DFT results

Hf3ZrV4C6N2 (Pm) by PET-OMAD-S (machine-learned potential) -> Hill shear modulus 178.6 GPa, Young's modulus E in the Hill approximation 434.9 GPa, ω_max(Γ) of the simulation cell 685.7 cm-1, Hf2V2C3N–Zr2V2C3N mixing energy (R-3m endmembers as reference) -0.471 meV per atom, ν_H 0.218, v_L (polycrystal) 7.264 km/s
Ti4CoAg3 (P4/mmm) by r2SCAN meta-GGA -> net magnetic moment μ 0.54 μ_B/atom